{"formula": "triclinic Mg6W3O14N", "sg": "P1, triclinic", "case": "dopants on mutually distant sites", "xc": "r2SCAN+D3(BJ)", "net spin moment of the cell [μB]": 2, "largest spin moment on one atom [μB]": 0.676}
{"formula": "rhombohedral Ga3Al4P6As", "sg": "R3m, rhombohedral", "case": "Ge replacing Ga (GeGa) (next to 4 P), substituted fraction x = 1/9", "xc": "DFT-HSE06", "remark": "doubtful", "net spin moment of the cell [μB]": 0.500, "largest spin moment on one atom [μB]": 0.040}
{"formula": "cubic ZnTiF6 (zinc hexafluorotitanate)", "sg": "Fm-3m, cubic", "case": "neutral Ti antisite on the Zn site (TiZn), 32-atom supercell", "xc": "vdW-DF-cx", "net spin moment of the cell [μB]": 2, "largest spin moment on one atom [μB]": 0.861}
{"formula": "ScAuOSe", "sg": "P21", "case": "neutral Se-on-Au antisite (6-fold site), 32-atom cell", "xc": "DFT-PBEsol", "remark": "doubtful: the cell, or its vacuum, may be too small for this result", "net spin moment of the cell [μB]": 0.333, "largest spin moment on one atom [μB]": 0.085}